DFT results

According to r²SCAN, CaMn2P2(11-20) [P-3m1] (t_film = 7.5 Å) has a total magnetic moment per atom of 1.19 μ_B/atom.